[DFT (r2SCAN)] Ir5ZnGa4 in P4/mmm, (111) surface: surface energy σ = 1.8 J m⁻²
[DFT (r2SCAN)] Sc5Ge3 in P63/mcm, (10-12) surface: surface energy σ = 1.4 J m⁻²
[DFT (r2SCAN)] Bi2WO6 in Pca21, (131) surface: surface energy σ = 0.6 J m⁻²
[DFT (r2SCAN)] Ca3Al2O6 in R-3m, (10-11) surface: surface energy σ = 1.0 J m⁻²